Within r2SCAN+rVV10 shifted to the HSE06 gap, C12H16B2Mg (space group P21/c) is found to have an energy at which direct absorption first reaches 1 per micrometre of 4.25 eV, a calculated excess of the optical onset over the energy gap of 0.14 eV, an energy at which direct absorption first reaches 10 per micrometre of 4.34 eV, an α at 589 nm (direct transitions only) of 0.00 per μm and an ideal solar cell efficiency for a 0.5 μm thick absorber with direct absorption only of 0.0 %.
Within r2SCAN shifted to the HSE06 gap with spin–orbit coupling, AgCsI2 (space group I4/mcm) is found to have an energy at which direct absorption first reaches 1 per micrometre of 3.62 eV, a calculated excess of the optical onset over the energy gap of 0.13 eV, an energy at which direct absorption first reaches 10 per micrometre of 4.50 eV, an α at 589 nm (direct transitions only) of 0.00 per μm and an ideal solar cell efficiency for a 0.5 μm thick absorber with direct absorption only of 0.9 %.
BaMgO2 (space group P3121) was studied in r2SCAN shifted to the HSE06 gap, where its energy at which direct absorption first reaches 1 per micrometre equals 4.89 eV, its calculated excess of the optical onset over the energy gap equals 0.19 eV, its energy at which direct absorption first reaches 10 per micrometre equals 5.83 eV, its α at 589 nm (direct transitions only) equals 0.00 per μm and its ideal solar cell efficiency for a 0.5 μm thick absorber with direct absorption only equals 0.0 %.
Within r2SCAN shifted to the HSE06 gap, Ca2MgN4Np (space group I4/mmm) is found to have an energy at which direct absorption first reaches 1 per micrometre of 3.44 eV, a calculated excess of the optical onset over the energy gap of 0.51 eV, an energy at which direct absorption first reaches 10 per micrometre of 3.55 eV, an α at 589 nm (direct transitions only) of 0.00 per μm and an ideal solar cell efficiency for a 0.5 μm thick absorber with direct absorption only of 1.7 %.
O3ScY (space group Imma) was studied in r2SCAN shifted to the HSE06 gap, where its energy at which direct absorption first reaches 1 per micrometre equals 5.80 eV, its calculated excess of the optical onset over the energy gap equals 0.58 eV, its energy at which direct absorption first reaches 10 per micrometre equals 6.37 eV, its α at 589 nm (direct transitions only) equals 0.00 per μm and its ideal solar cell efficiency for a 0.5 μm thick absorber with direct absorption only equals 0.0 %.
AgCuF3 (space group P21/c) was studied in r2SCAN shifted to the HSE06 gap, where its energy at which direct absorption first reaches 1 per micrometre equals 3.33 eV, its calculated excess of the optical onset over the energy gap equals 0.02 eV, its energy at which direct absorption first reaches 10 per micrometre equals 3.45 eV, its α at 589 nm (direct transitions only) equals 0.00 per μm and its ideal solar cell efficiency for a 0.5 μm thick absorber with direct absorption only equals 2.1 %.
KAg2AsBr6 (space group R3) was studied in r2SCAN+rVV10 shifted to the HSE06 gap, where its energy at which direct absorption first reaches 1 per micrometre equals 3.16 eV, its calculated excess of the optical onset over the energy gap equals 0.15 eV, its energy at which direct absorption first reaches 10 per micrometre equals 3.52 eV, its α at 589 nm (direct transitions only) equals 0.00 per μm and its ideal solar cell efficiency for a 0.5 μm thick absorber with direct absorption only equals 3.0 %.
Within r2SCAN shifted to the HSE06 gap, K2NaScF6 (space group I4/m) is found to have an energy at which direct absorption first reaches 1 per micrometre of 9.40 eV, a calculated excess of the optical onset over the energy gap of 0.07 eV, an energy at which direct absorption first reaches 10 per micrometre of 9.55 eV, an α at 589 nm (direct transitions only) of 0.00 per μm and an ideal solar cell efficiency for a 0.5 μm thick absorber with direct absorption only of 0.0 %.
AcNbO6V (space group C2) was studied in r2SCAN+U shifted to the HSE06 gap, where its energy at which direct absorption first reaches 1 per micrometre equals 3.05 eV, its calculated excess of the optical onset over the energy gap equals 0.04 eV, its energy at which direct absorption first reaches 10 per micrometre equals 4.81 eV, its α at 589 nm (direct transitions only) equals 0.00 per μm and its ideal solar cell efficiency for a 0.5 μm thick absorber with direct absorption only equals 2.4 %.
Sr2CaBr6 (space group P42/mnm) was studied in r2SCAN+rVV10 shifted to the HSE06 gap, where its energy at which direct absorption first reaches 1 per micrometre equals 5.99 eV, its calculated excess of the optical onset over the energy gap equals 0.30 eV, its energy at which direct absorption first reaches 10 per micrometre equals 6.64 eV, its α at 589 nm (direct transitions only) equals 0.00 per μm and its ideal solar cell efficiency for a 0.5 μm thick absorber with direct absorption only equals 0.0 %.
BiCaFO2 (space group P21/m) was studied in r2SCAN shifted to the HSE06 gap, where its energy at which direct absorption first reaches 1 per micrometre equals 4.06 eV, its calculated excess of the optical onset over the energy gap equals 0.55 eV, its energy at which direct absorption first reaches 10 per micrometre equals 4.13 eV, its α at 589 nm (direct transitions only) equals 0.00 per μm and its ideal solar cell efficiency for a 0.5 μm thick absorber with direct absorption only equals 0.0 %.
C14H18MgO6 (space group P21/c) was studied in r2SCAN+rVV10 shifted to the HSE06 gap, where its energy at which direct absorption first reaches 1 per micrometre equals 4.33 eV, its calculated excess of the optical onset over the energy gap equals 0.01 eV, its energy at which direct absorption first reaches 10 per micrometre equals 4.36 eV, its α at 589 nm (direct transitions only) equals 0.00 per μm and its ideal solar cell efficiency for a 0.5 μm thick absorber with direct absorption only equals 0.0 %.
BaO4W (space group P21/m) was studied in r2SCAN shifted to the HSE06 gap, where its energy at which direct absorption first reaches 1 per micrometre equals 4.23 eV, its calculated excess of the optical onset over the energy gap equals 0.33 eV, its energy at which direct absorption first reaches 10 per micrometre equals 4.90 eV, its α at 589 nm (direct transitions only) equals 0.00 per μm and its ideal solar cell efficiency for a 0.5 μm thick absorber with direct absorption only equals 0.0 %.
O5VY2 (space group C2/c) was studied in r2SCAN+U shifted to the HSE06 gap, where its energy at which direct absorption first reaches 1 per micrometre equals 2.88 eV, its calculated excess of the optical onset over the energy gap equals 0.09 eV, its energy at which direct absorption first reaches 10 per micrometre equals 5.66 eV, its α at 589 nm (direct transitions only) equals 0.00 per μm and its ideal solar cell efficiency for a 0.5 μm thick absorber with direct absorption only equals 2.7 %.
FeO7SbY2 (space group Imma) was studied in r2SCAN+U shifted to the HSE06 gap, where its energy at which direct absorption first reaches 1 per micrometre equals 3.60 eV, its calculated excess of the optical onset over the energy gap equals 0.20 eV, its energy at which direct absorption first reaches 10 per micrometre equals 4.53 eV, its α at 589 nm (direct transitions only) equals 0.00 per μm and its ideal solar cell efficiency for a 0.5 μm thick absorber with direct absorption only equals 0.8 %.
Within r2SCAN+U+rVV10 shifted to the HSE06 gap, Cl6RbTiZn (space group C2) is found to have an energy at which direct absorption first reaches 1 per micrometre of 2.86 eV, a calculated excess of the optical onset over the energy gap of 0.02 eV, an energy at which direct absorption first reaches 10 per micrometre of 4.81 eV, an α at 589 nm (direct transitions only) of 0.00 per μm and an ideal solar cell efficiency for a 0.5 μm thick absorber with direct absorption only of 1.5 %.
LiMnP4O12 (space group P1) was studied in r2SCAN+U shifted to the HSE06 gap, where its energy at which direct absorption first reaches 1 per micrometre equals 4.28 eV, its calculated excess of the optical onset over the energy gap equals 0.89 eV, its energy at which direct absorption first reaches 10 per micrometre equals 4.55 eV, its α at 589 nm (direct transitions only) equals 0.00 per μm and its ideal solar cell efficiency for a 0.5 μm thick absorber with direct absorption only equals 0.1 %.
Within r2SCAN+rVV10 shifted to the HSE06 gap, Ba3Ta2S8 (space group R-3m) is found to have an energy at which direct absorption first reaches 1 per micrometre of 3.37 eV, a calculated excess of the optical onset over the energy gap of 0.27 eV, an energy at which direct absorption first reaches 10 per micrometre of 3.50 eV, an α at 589 nm (direct transitions only) of 0.00 per μm and an ideal solar cell efficiency for a 0.5 μm thick absorber with direct absorption only of 1.7 %.
BiBr6LiNa2 (space group R3) was studied in r2SCAN+rVV10 shifted to the HSE06 gap, where its energy at which direct absorption first reaches 1 per micrometre equals 4.34 eV, its calculated excess of the optical onset over the energy gap equals 0.06 eV, its energy at which direct absorption first reaches 10 per micrometre equals 4.45 eV, its α at 589 nm (direct transitions only) equals 0.00 per μm and its ideal solar cell efficiency for a 0.5 μm thick absorber with direct absorption only equals 0.0 %.
Cl6Na2Zr (space group R-3) was studied in r2SCAN+rVV10 shifted to the HSE06 gap, where its energy at which direct absorption first reaches 1 per micrometre equals 4.98 eV, its calculated excess of the optical onset over the energy gap equals 0.07 eV, its energy at which direct absorption first reaches 10 per micrometre equals 5.14 eV, its α at 589 nm (direct transitions only) equals 0.00 per μm and its ideal solar cell efficiency for a 0.5 μm thick absorber with direct absorption only equals 0.0 %.
Within r2SCAN+rVV10 shifted to the HSE06 gap, BiAlCl6 (space group P21/c) is found to have an energy at which direct absorption first reaches 1 per micrometre of 5.04 eV, a calculated excess of the optical onset over the energy gap of 0.16 eV, an energy at which direct absorption first reaches 10 per micrometre of 5.12 eV, an α at 589 nm (direct transitions only) of 0.00 per μm and an ideal solar cell efficiency for a 0.5 μm thick absorber with direct absorption only of 0.0 %.
Al2Cl8InRb (space group R-3) was studied in r2SCAN+rVV10 shifted to the HSE06 gap, where its energy at which direct absorption first reaches 1 per micrometre equals 5.14 eV, its calculated excess of the optical onset over the energy gap equals 0.04 eV, its energy at which direct absorption first reaches 10 per micrometre equals 5.49 eV, its α at 589 nm (direct transitions only) equals 0.00 per μm and its ideal solar cell efficiency for a 0.5 μm thick absorber with direct absorption only equals 0.0 %.
Within r2SCAN+U shifted to the HSE06 gap, Li4MnO6Ta (space group C2) is found to have an energy at which direct absorption first reaches 1 per micrometre of 2.89 eV, a calculated excess of the optical onset over the energy gap of 0.26 eV, an energy at which direct absorption first reaches 10 per micrometre of 4.68 eV, an α at 589 nm (direct transitions only) of 0.00 per μm and an ideal solar cell efficiency for a 0.5 μm thick absorber with direct absorption only of 3.5 %.
Within r2SCAN shifted to the HSE06 gap, Ba3CO5 (space group I4/mcm) is found to have an energy at which direct absorption first reaches 1 per micrometre of 5.61 eV, a calculated excess of the optical onset over the energy gap of 0.35 eV, an energy at which direct absorption first reaches 10 per micrometre of 6.02 eV, an α at 589 nm (direct transitions only) of 0.00 per μm and an ideal solar cell efficiency for a 0.5 μm thick absorber with direct absorption only of 0.0 %.
Cl6DyNa3 (space group P21/c) was studied in r2SCAN+rVV10 shifted to the HSE06 gap (remark: 4f levels left out), where its energy at which direct absorption first reaches 1 per micrometre equals 6.87 eV, its calculated excess of the optical onset over the energy gap equals 0.11 eV, its energy at which direct absorption first reaches 10 per micrometre equals 6.93 eV, its α at 589 nm (direct transitions only) equals 0.00 per μm and its ideal solar cell efficiency for a 0.5 μm thick absorber with direct absorption only equals 0.0 %.
Within r2SCAN+rVV10 shifted to the HSE06 gap, CsNa2S4Sb (space group I-42m) is found to have an energy at which direct absorption first reaches 1 per micrometre of 3.74 eV, a calculated excess of the optical onset over the energy gap of 0.18 eV, an energy at which direct absorption first reaches 10 per micrometre of 3.97 eV, an α at 589 nm (direct transitions only) of 0.00 per μm and an ideal solar cell efficiency for a 0.5 μm thick absorber with direct absorption only of 0.4 %.
BiBrCsF3 (space group C2/m) was studied in r2SCAN shifted to the HSE06 gap with spin–orbit coupling, where its energy at which direct absorption first reaches 1 per micrometre equals 4.39 eV, its calculated excess of the optical onset over the energy gap equals 0.24 eV, its energy at which direct absorption first reaches 10 per micrometre equals 4.41 eV, its α at 589 nm (direct transitions only) equals 0.00 per μm and its ideal solar cell efficiency for a 0.5 μm thick absorber with direct absorption only equals 0.0 %.
I6KRb5 (space group C2/m) was studied in r2SCAN shifted to the HSE06 gap with spin–orbit coupling, where its energy at which direct absorption first reaches 1 per micrometre equals 4.71 eV, its calculated excess of the optical onset over the energy gap equals 0.09 eV, its energy at which direct absorption first reaches 10 per micrometre equals 5.60 eV, its α at 589 nm (direct transitions only) equals 0.00 per μm and its ideal solar cell efficiency for a 0.5 μm thick absorber with direct absorption only equals 0.0 %.
Within r2SCAN+rVV10 shifted to the HSE06 gap, BrMgO2Sb (space group P21/m) is found to have an energy at which direct absorption first reaches 1 per micrometre of 4.13 eV, a calculated excess of the optical onset over the energy gap of 0.38 eV, an energy at which direct absorption first reaches 10 per micrometre of 4.40 eV, an α at 589 nm (direct transitions only) of 0.00 per μm and an ideal solar cell efficiency for a 0.5 μm thick absorber with direct absorption only of 0.0 %.
Within r2SCAN+U shifted to the HSE06 gap, CsMn2V2O7Cl (space group Pma2) is found to have an energy at which direct absorption first reaches 1 per micrometre of 3.19 eV, a calculated excess of the optical onset over the energy gap of 0.03 eV, an energy at which direct absorption first reaches 10 per micrometre of 3.33 eV, an α at 589 nm (direct transitions only) of 0.00 per μm and an ideal solar cell efficiency for a 0.5 μm thick absorber with direct absorption only of 2.7 %.
Within r2SCAN+U shifted to the HSE06 gap, Li2O8P2V (space group P21/c) is found to have an energy at which direct absorption first reaches 1 per micrometre of 4.31 eV, a calculated excess of the optical onset over the energy gap of 0.08 eV, an energy at which direct absorption first reaches 10 per micrometre of 5.86 eV, an α at 589 nm (direct transitions only) of 0.00 per μm and an ideal solar cell efficiency for a 0.5 μm thick absorber with direct absorption only of 0.0 %.
BaAlB4O8(OH)·H2O (space group C2/c) was studied in r2SCAN shifted to the HSE06 gap, where its energy at which direct absorption first reaches 1 per micrometre equals 7.73 eV, its calculated excess of the optical onset over the energy gap equals 0.45 eV, its energy at which direct absorption first reaches 10 per micrometre equals 8.58 eV, its α at 589 nm (direct transitions only) equals 0.00 per μm and its ideal solar cell efficiency for a 0.5 μm thick absorber with direct absorption only equals 0.0 %.